Q: What does Stillinger-Weber (force field) give for Cd4ZnS3Se2 (space group Cm)?
A: The volume per atom is 24.9 A^3/atom.

Q: What does r2SCAN+SOC give for a neutral Sc-on-Ga antisite in Sc3PtGa2Al3 (space group P-62m) (27-atom cell, from the pure elements) (remark: doubtful: it includes the strain energy of another functional's geometry)?
A: The defect formation enthalpy ΔHf is 3.96 eV.

Q: What does HSE06 give for the point defect S_O (site 1 of 3) in YCrO4F (space group C2/m) (on 1 of 16 sublattice sites)?
A: The ΔE_sub is 2.84 eV.

Task: estimate the N12 result for ordered Sn0.6Si0.4 (space group Imm2).
Answer: DOS within ~0.4 eV of EF 0.091 states/eV per atom

Task: estimate the GGA-PBEsol result for SrCaIr3Rh (space group R3m).
Answer: formation enthalpy -0.30 eV per atom

Task: estimate the PET-OMat-S (machine-learned potential) result for MnCrFe4Pt2Pd4 (space group P-1).
Answer: volume per atom 14.2 A^3/atom

Task: estimate the r²SCAN result for Cd4SnS5 (space group I4/mmm).
Answer: DOS within ~0.2 eV of EF 0.084 states/eV per atom

Task: estimate the r²SCAN result for the (100) surface of TaPt4 (space group I4/m) (t_film = 12.5 Å).
Answer: DOS within ~0.2 eV of EF 0.672 states/eV per atom

Q: What does PBEsol+U give for the (100) surface of AcZnPO (space group P4/nmm) (t_film = 10.2 Å) (remark: doubtful: it includes the strain energy of another functional's geometry)?
A: The surface energy σ is 0.95 J/m2.

Task: estimate the OFR2 result for Fe6Ge2P (space group P-62m).
Answer: DOS within ~0.4 eV of EF 0.683 states/eV per atom, electron spin polarization in an energy window around EF -73.64 % and highest spin magnetic moment among all atomic sites 2.311 μ_B

Q: What does HISS give for EuCu2Ga2 (space group P4/nmm)?
A: The magnetic moment is 1.50 μB/atom.

Q: What does vdW-DF-cx give for HfTi5Nb2N8 (space group I4/mmm)?
A: The DOS within ~0.4 eV of EF is 0.445 states/eV per atom.